Calculated properties

At the AM05 level, NiPt3Si8 in Pm-3m, no. 221 ((110) biaxial strain, ε = +2.4%) shows a N(E) within ~0.4 eV of E_F of 0.339 states/eV per atom and a mean in-plane stress (negative in compression) of 4.232 GPa.

At the WC level, HgZnSTe in R3m, no. 160 shows a heat of formation of -0.35 eV per atom.

According to PBEsol+SOC, SrCu3 in R-3m, no. 166 has a N(E) within ~0.2 eV of E_F of 0.393 states/eV per atom.

At the vdW-DF2 level, MnZn2InN in P4/mmm, no. 123 shows a magnetic moment of 0.62 μB/atom.